First-principles data

crystal	symmetry	system	method	remark	result
BaSr2AlO4F	I4/mcm	-0.8% biaxial strain in the (110) plane	DFT (PBEsol)	-	hole effective mass (harmonic mean over directions) 1.812 m_e; elastic strain energy 1.198 meV atom⁻¹; average in-plane normal stress (+ tensile, − compressive) -1.673 GPa
RhSnTe (rhodium tin telluride)	P2_1/c	-	optB88-vdW	doubtful: the gap is so narrow that the bands may be crossed or inverted	computed direct gap Eg,dir 0.399 eV
Mn2NiGe (manganese nickel germanide)	P4/mmm	-	DFT-LDA	-	density of states within about 0.2 eV of the Fermi energy 0.931 states/eV per atom; Fermi velocity averaged over the Fermi surface 2.315 10⁵ m/s; electron spin polarization in an energy window around EF 11.82 %; largest atomic spin magnetic moment 1.731 μ_B; E_MAE (easy axis > 0) 0.028 meV atom⁻¹; magneto-crystalline anisotropy energy (MAE) per volume (positive values favour an easy axis) 0.408 MJ/m³
BaAgAlF6 (barium silver aluminum fluoride)	P312	at 6 GPa	HSEsol	-	computed bandgap energy 4.95 eV
C8H10	Pbca	-	PET-OMat-S+D3(BJ) (machine-learned potential)	without LO-TO splitting	highest-frequency Γ mode without LO–TO splitting 3360 1/cm
Ti7Ni6	R-3m	-	DFT (PBEsol)	-	lowest optical-branch frequency at the BZ center (negative for an imaginary mode) 88.70 1/cm
Ce2Se2BrCl	P-4m2	+1% uniaxial strain along [001]	r2SCAN meta-GGA	-	atomic volume 25.8 Å³/atom
Ge2S3H2	R-3	-	RS-DDH	-	computed direct gap Eg,dir 4.475 eV